optB88-vdW//rev-vdW-DF2 run on reaction H2O* + O* → 2 OH* on Al/Co-terminated CoAl(110) precovered with 6.6 AlCl per nm², in-plane cell area 0.91 nm² (remark: not checked against measurements; an adsorbed state may be short-lived) finished: ΔE of reaction with adsorbates at infinite separation = -0.34 eV
r2SCAN+rVV10 on rev-vdW-DF2 geometries run on bare WC(0001), ending in W, ordered monolayer of the carboxylic acid C13H26O2 (R-COOH → RCOO* + ½ H2, R = dodecyl), packing density 3.9 molecules/nm², 2 per supercell (remark: not checked against measurements) finished: work function of the surface without the monolayer = 5.15 eV
rev-vdW-DF2 run on (CH₃)₂NNH₂(ads) on Rh(111) precovered with cyclopentadienyl (Cp) groups at 1.9 per nm², in-plane cell area 1.57 nm² (remark: this method missed its lab check on clean surfaces; the clean surface's cell may differ in width) finished: adsorption energy difference from the bare surface (positive if weaker) = 0.45 eV
r2SCAN+rVV10 run on bare TiN(100), surface N atom (bonded to 5 Ti, and to Zr of the adsorbate; 0.1 Å above the adsorbate-free surface's top heavy atom) beside the adsorbed product of the step ZrCl4 → ZrCl3* + Cl*, coverage 0.86 per nm² (remark: the product may have lower forms) finished: length of the shortest nitrogen–titanium bond = 2.06 Å, N-Ti bond length (max) = 2.22 Å, N(surface)-Zr(adsorbate) bond distance = 2.08 Å
LC-ωPBE-D3(BJ)/SMD//B3LYP-D4 run on reaction SiF₃-OAl(OH)₂(H₂O) + HF (aqueous Si–O cleavage, Al silicate cluster model), associative pathway, 3 additional explicit waters, etchant concentration 1 mol/L (remark: this method missed its lab check; the metal has fewer neighbors than in many solids, so may react far more easily than its film; the metal may hold too few waters; forms with a further bridge, which can be much lower, were left out) finished: Gibbs free energy barrier at 25 °C (largest rise from the reactants or any preceding minimum) = 43.8 kJ mol⁻¹, base-10 logarithm of the per-bond Eyring rate in s⁻¹ at 25 °C and an etchant concentration of 1 mol L⁻¹ = 5.1
RPBE on r2SCAN geometries run on Ru-Al compound Ru₂Al₃ [I4/mmm], antimony diffusing by the vacancy mechanism, occupying the Al lattice site, associated with a missing Al atom (remark: not checked against measurements; an upper bound; activation energies built on it missed their lab check) finished: migration energy in the (001) plane = 1.52 eV, upper bound on the 3D migration barrier = 3.60 eV, highest saddle-point energy for solute jumps, relative to the most stable solute–vacancy pair = 1.28 eV
ωB97M-V//ωB97X-D3(BJ) run on vapor-phase ligand metathesis of SiH₂I₂ with SiCl₄ giving SiHClI₂ and SiHCl₃ (remark: not checked against measurements) finished: enthalpy of the singlet transition state relative to the separated reactants at 298 K = 180.4 kJ mol⁻¹
r2SCAN+rVV10 run on clean (001) surface of GaAs in the c(4×4)β structure, neutral Te atom on As's site, A = 1.28 nm² per surface cell finished: average Te-host bond distance d_avg (surface atomic layer) = 2.72 Å, mean length of the Te atom's bonds to the host (in the second atomic layer (a fourfold site next to two anions)) = 2.79 Å, mean length of the Te atom's bonds to the host (in the second atomic layer (a threefold site next to one anion)) = 2.75 Å, fourth-layer mean Te–host bond length = 2.72 Å, average Te–host bond length for Te in the sixth atomic layer = 2.67 Å, mean length of the Te atom's bonds to the host (in the eighth atomic layer) = 2.69 Å
r2SCAN+rVV10 run on short-circuited TiN(111)/wz-Al₀.₆₇Sc₀.₃₃N(0001)/TiN(111) heterostructure with each electrode terminated by its Ti plane, 8 cation planes thick, ordered alloy with zigzag chains of the rarer cation, rock-salt TiN strained to fit the film, abrupt single-domain model, with Pt in place of the metal of the electrode's first plane at its top interface, polarized away from the top interface, planes counted from the interface that the polarization points away from (remark: not checked against measurements; the electrode is strained by up to 5.6%; an electrode reconstructed) finished: out-of-plane polar displacement of cations relative to anions in cation layer 7 = 0.50 Å, out-of-plane polar displacement of cations relative to anions in cation layer 8 = 0.53 Å
PBEsol on HSE06 geometries run on monoclinic zirconia [P2₁/c], hafnium–titanium complex (Hf_Zr–Ti_Zr), charge -2, spin 1, about C1 symmetry, nucleus: Zr with 7 O at 1.98 to 2.32 Å, 3.93 Å from the atom with the most spin (remark: not checked against measurements) finished: quadrupole interaction constant eQV_zz/h for zirconium-91 = -32.9 MHz
RPBE run on Cl diffusion along the Ir(111)/N-terminated TiN(111) coincidence interface, 16:13 surface unit cells, twist angle 13.9°, in-plane strain in TiN of 0.8% and 0.8% (remark: the same calculation in r2SCAN missed its lab check; an idealized interface) finished: segregation energy relative to the most stable site in bulk Ir (negative = favourable) = -3.68 eV
HSE06 on r2SCAN geometries run on amorphous indium-gallium oxide (2:1 In:Ga), Ga atom (bonded to 4 O; to 5 O without the defect; 2.22 Å from the defect) at an O vacancy (charge 0; the missing O was bonded to 2 In and 2 Ga; nearest metals Ga at 1.6 Å, In at 2.1 Å, Ga at 2.2 Å, In at 2.4 Å and Ga at 3.4 Å) (remark: such values missed their lab check; a learned potential made the glass; the structure isn't a minimum in HSE06) finished: ⁷¹Ga quadrupole coupling constant (C_Q) = 36.8 MHz
r2SCAN+rVV10 run on Si0.5Ge0.5(100), with OH on each dimer's Si and H on its Ge, on alternate sides of the row, surface Si atom (bonded to 2 Si and Ge, and to O of the adsorbate; 2.8 Å below the adsorbate-free surface's top heavy atom) beside adsorbed atomic O, coverage 0.82 per nm² (remark: one random arrangement of the alloy; a bond of the surface opens) finished: shortest Si–Si bond length = 2.37 Å, max. Si-Si bond distance = 2.38 Å, silicon–germanium bond length = 2.37 Å, Si(surface)-O(adsorbate) bond distance = 1.66 Å
binary-encounter-Bethe (BEB) theory on G0W0 levels//ωB97X-D3(BJ) run on gaseous AlCl2(hmds), name: (bis(trimethylsilyl)amido)dichloroaluminium (remark: this method missed its lab check) finished: peak total electron-impact ionisation cross-section = 37.0 Å²
r2SCAN on r2SCAN+rVV10 geometries run on phosphorus-doped 2H-MoTe₂ (P63/mmc) at a doping level of 2.6×10²⁰ atoms/cm³ (1% Te-site substitution), layered bulk, neutral dopants in a periodic supercell, undoped r2SCAN+rVV10 lattice parameters, without SOC (remark: not checked against measurements) finished: energy of the K conduction valley above the CBM, undoped host = 0.138 eV, change on doping in the energy of the conduction valley at K relative to the band edge = -0.020 eV, valence-band maximum minus the K valence-valley energy, undoped host = 0.071 eV
r2SCAN run on amorphous indium-zinc oxide (2:1 In:Zn), O atom (of a hydroxyl; neighbours Zn at 1.98 Å (which has 4 O), In at 2.21 Å (3 O); H at 0.980 Å; 0.98 Å from the defect) at interstitial H (charge -1; as a hydroxyl; nearest metals Zn at 2.4 Å, In at 2.5 Å, Zn at 2.6 Å, In at 2.8 Å and In at 3.1 Å) (remark: not checked against measurements; a learned potential made the glass; metals trap two of the electrons, and in HSE06 such forms are almost never as stable as charge +1; includes a lasting rearrangement of the glass; without the cell's charged background, about 0.2 eV higher per unit of positive charge; with the core hole its sign may differ) finished: initial-state chemical shift of the O 1s binding energy from its mean in the defect-free film = 0.43 eV, O 1s binding energy shift without final-state effects, relative to the same atom in the absence of the defect = 0.83 eV